Computed values

Crystal  Symmetry  Case  Method  Remark  Result
monoclinic TiCr₅  C2/m  -  HSE06 hybrid DFT  -  bulk modulus 250 GPa
tetragonal Ba₂P  I4/mmm  same cell size and shape as Ba₂As  HSE06 hybrid DFT  without LO-TO splitting  highest zone-center phonon 198 cm-1
monoclinic iodyl fluoride  Cc  -  HSE06+D3(BJ)  doubtful: it relaxed to a cell whose proportions differ from the given one's by over 8%  volume 15.6 Å³/atom
Al2Ge2O7  C2/m  -  r2SCAN meta-GGA  -  electron effective mass 0.36 m_e
normal spinel magnesium aluminate  -  [111] axis strained by +2.4%, remaining dimensions unchanged  DFT (PBEsol)  -  energy relative to the unstrained cell 6.323 meV/atom; uniaxial stress, positive in tension 8.758 GPa
Mg2Zn3CdSe2Te4  C2  -  DFT (PBEsol)  -  hole mass (harmonic mean over directions) 0.256 m_e; shear modulus (Hill average) 17.76 GPa; Young's modulus (Hill average) 47.32 GPa; highest zone-centre vibration of the computed cell 281.9 cm⁻¹; energy of mixing from MgZn2SeTe2 and MgCd2SeTe2 in the Imm2 structure 4.893 meV/atom; Poisson's ratio (Hill average) 0.332
cubic MnFe₃  Pm3̄m  -  WC  -  calculated band gap 0.00 eV
Sc3ZnAl3Ge2  P-62m  -  PET-OMAD-S (machine-learned potential)  -  formation energy -0.62 eV/atom
monoclinic Ba₂LaTaO₆  C2/m  -  MACE-MPA-0 (machine-learned potential)  -  volume 16.6 Å³/atom
Ga2SiS  I-42d  -1% uniaxial strain along [100]  DFT-LDA  -  volume 20.7 Å³/atom
B2 NiMn  Pm-3m  +3% uniaxial strain along [111]  HSE06 hybrid DFT  -  lowest optical phonon at the zone centre (negative if imaginary) 226.0 cm⁻¹
Cs2SF4Cl2  I4/m  -  r2SCAN meta-GGA  -  hole mass (harmonic mean over directions) 3.702 m_e